Computed values

Crystal	Symmetry	Theory	Result
tetragonal intermetallic HfRhPt6	P4/mmm, No. 123	r2SCAN with spin–orbit coupling	m_orb(Rh) for M ∥ c 0.056 Bohr magnetons; orbital moment per Hf atom (M ∥ a) -0.005 Bohr magnetons; orbital moment per Rh atom (M ∥ a) 0.106 Bohr magnetons
tetragonal rubidium calcium iron arsenide RbCaFe4As4	P4/mmm, No. 123	r2SCAN with spin–orbit coupling	m_orb(Fe) for M ∥ c 0.068 Bohr magnetons; Fe orbital moment for magnetization along [1 −1 0] 0.067 Bohr magnetons
NiAs-type manganese arsenide	-	r2SCAN with spin–orbit coupling	m_orb(Mn) for M ∥ c 0.013 Bohr magnetons; m_orb(As) for M ∥ c 0.007 Bohr magnetons; orbital moment per Mn atom (M ∥ a) 0.022 Bohr magnetons; orbital moment per As atom (M ∥ a) 0.007 Bohr magnetons
α-iron oxyhydroxide	-	r2SCAN with spin–orbit coupling	orbital moment μL of Fe for b-axis magnetisation 0.015 Bohr magnetons; m_orb(Fe) for M ∥ c 0.016 Bohr magnetons
monoclinic intermetallic CoNi2	C2/c, No. 15	r2SCAN with spin–orbit coupling	Co orbital moment for magnetization along [1 0 0.68] 0.079 Bohr magnetons
tetragonal intermetallic ScCo4Sn6	I-42m, No. 121	r2SCAN with spin–orbit coupling	m_orb(Sc) for M ∥ c 0.005 Bohr magnetons; orbital moment per Sc atom (M ∥ a) -0.008 Bohr magnetons
La3MnGaS7	P63	r2SCAN with spin–orbit coupling	m_orb(Mn) for M ∥ c 0.007 Bohr magnetons; orbital moment per Mn atom (M ∥ a) 0.007 Bohr magnetons
tetragonal intermetallic WCoPt2	I4/mmm, No. 139	r2SCAN with spin–orbit coupling	Co orbital moment for magnetization along [0 −0.03 1] 0.088 Bohr magnetons; Pt orbital moment for magnetization along [0 −0.03 1] 0.000 Bohr magnetons; Co orbital moment for magnetization along [0 1 0.01] 0.059 Bohr magnetons; Pt orbital moment for magnetization along [0 1 0.01] 0.005 Bohr magnetons
FePd5As	P4/mmm	r2SCAN with spin–orbit coupling	m_orb(Fe) for M ∥ c 0.067 Bohr magnetons
tetragonal intermetallic MgNiRh4Ga2	P4/mmm, No. 123	r2SCAN with spin–orbit coupling	m_orb(Rh) for M ∥ c 0.017 Bohr magnetons; orbital moment per Rh atom (M ∥ a) 0.014 Bohr magnetons
beta-Al9Mn3Si	-	r2SCAN with spin–orbit coupling	m_orb(Mn) for M ∥ c 0.017 Bohr magnetons; orbital moment per Mn atom (M ∥ a) 0.021 Bohr magnetons
Hf3Zr3CrBi2	P-62m	r2SCAN with spin–orbit coupling	m_orb(Zr) for M ∥ c -0.008 Bohr magnetons; orbital moment per Zr atom (M ∥ a) -0.012 Bohr magnetons